Simulation summary

Te1 Zn1, F_Te defect / r2SCAN+rVV10 / minimum F–Zn interatomic distance in charge state +1 2.00 Å / Δr(F) from the lattice site, q = +1 0.85 Å